| Crystal | Method | Remark | n-type barrier height [eV] | p-type barrier height [eV] | experiment |
|---|---|---|---|---|---|
| body-centered cubic W (110) contact on MgAl$_{2}$O$_{4}$ (100), fit 2 | r²SCAN+rVV10 with HSE06 band edges | this method failed a lab check: a barrier's change between two metals on one substrate | 2.79 | 4.48 | - |
| Nb$_{3}$Si$_{2}$ (100) contact on CaO (100) | r²SCAN+rVV10 with HSE06 band edges | this method failed a lab check: a barrier's change between two metals on one substrate | 1.47 | 3.84 | - |
| Ag (110) contact on cubic CdS (110) | r²SCAN+rVV10 with HSE06 band edges | this method failed a lab check: a barrier's change between two metals on one substrate | 0.550 | 1.56 | Ag on CdS: Schottky barrier for electrons 0.58 eV (300 K, vacuum cleaved, C-V) |
| Cu (110) contact on B$_{6}$O (01-12) | r²SCAN+rVV10 with HSE06 band edges | this method failed a lab check: a barrier's change between two metals on one substrate | 1.23 | 1.57 | - |